Calculated properties

[optB86b-vdW on r2SCAN geometries] hexagonal niobium diboride (space group No. 191), interstitial silver (remark: not checked against measurements; it pushes an atom of B off its site): heat of solution of Ag from bulk silver = 9.25 eV
[ωB97M-V//r2SCAN+rVV10] CuCl surface with (110) orientation, reaction Cu* + Cl* + NH3(g) → Cu vacancy + CuCl(NH3)(g) at a top Cu atom (originally bonded to 3 Cl), 1.60 nm² supercell (remark: not checked against measurements; the whole slab distorted, so it may not be the real surface): net reaction energy per atom removed = 0.92 eV
[DFT (r2SCAN)] diffusion of the pair of substitutional Ag and a vacancy on Ni sites in bulk CsCl-type NiAl (remark: not checked against measurements): E_mig = 2.73 eV
[DFT (r2SCAN)] amorphous In-Ga-Zn oxide (In:Ga:Zn = 1:4:1), Ga atom (neighbours O at 1.84, 1.85, 1.90, 1.94 and 2.03 Å; nearest metal Zn at 2.98 Å; 2.53 Å from the defect) at interstitial H (charge +1; as a hydroxyl; nearest metals Zn at 2.4 Å, Ga at 2.5 Å, Ga at 2.5 Å, In at 2.7 Å and In at 2.8 Å) (remark: such values missed their lab check; a learned potential made the glass): ⁷¹Ga quadrupole coupling C_Q (eQV_zz/h) = 16.8 MHz, electric-field-gradient (EFG) asymmetry η = 0.22
[DFT (r2SCAN)] orthorhombic iridium monosilicide (space group No. 62), Heᵢ migration, path involves Si kick-out, forming He_Si (remark: not checked against measurements; one hop wasn't confirmed by a DFT saddle, so a barrier may be higher): [010] migration barrier ΔE_mig without zero-point vibrational energy (ZPVE) = 1.03 eV, zero-point-corrected activation energy for migration in the [010] direction = 0.97 eV
[CCSD(T)//ωB97X-D3(BJ)] the gas-phase protolysis TiI4 + CH3SH → Ti(CH3S)I3 + HI (remark: the same calculation in ωB97M-V missed its lab check on activation energies; its basis overbinds saddles with such heavy atoms, so the barrier is probably too low): ΔH‡(298 K) relative to separated reactants on the singlet surface = 76.1 kJ/mol
[r2SCAN+rVV10] short-circuited RuAl(110)/Hf₀.₅Zr₀.₅O₂(001)/RuAl(110) capacitor with a ferroelectric Pca2_1 film, 8 cation planes thick, ordered alloy, CsCl-type RuAl strained to fit the film, abrupt single-domain model, polarization counted from cubic fluorite, with 1/2 O removed and 1/2 N added for each outermost cation at its top interface, polarized away from the top interface (remark: not checked against measurements): polarisation along the film normal at mid-thickness as a proportion of its bulk value = 100 %
[binary-encounter-Bethe (BEB) theory on G0W0 levels//ωB97X-D3(BJ)] gaseous Ru(EtCp)Me(CO), name: carbonyl(ethylcyclopentadienyl)(methyl)ruthenium (remark: not checked against measurements): σ_max (total electron-impact ionization) = 31.3 Å², position of the maximum in the electron ionisation cross-section = 74 eV